DFT results

Task: estimate the RPBE//r2SCAN+rVV10 result for the etch step (*O)2SiF2 + HF(g) → (*O)SiF3 + *OH (HF breaking the Si-O back bond, with a neighbouring group of the surface as the proton's relay; once the site has reacted with 1 HF) on amorphous SiO2 with an OH coverage of 4.1 nm⁻² (at a site where one Si atom starts bonded to F at 1.57, F at 1.58, O at 1.59, O at 1.61 Å, 1.45 nm² cell) (remark: not checked against measurements; one patch of a glass that a learned potential made; one site of one small amorphous model; the surface is metastable, as it has a lower form).
Answer: E_ads before reaction (negative = bound) -0.28 eV, ΔE_rxn (separated reactants → product) 0.03 eV and ΔE_rxn (separated reactants → product, most favourable site found) -0.48 eV

Task: estimate the HSE06-D3(BJ)//r2SCAN+rVV10 with a CCSD(T) cluster correction result for the etch step (*Si)SiH(OH)2 + HCl(g) → *SiH + SiHCl(OH)2(g) (HCl breaking the last Si-Si back bond) on H-terminated Si(111) (one H per surface Si atom) (1.15 nm² cell) (remark: not checked against measurements).
Answer: adsorption energy E_ads before reaction (negative = exothermic) -0.27 eV, E(separated products) − E(separated reactants) -0.79 eV, ΔE_rxn from isolated reactants to adsorbed products (before desorption) -1.08 eV and desorption energy of the gas-phase product 0.28 eV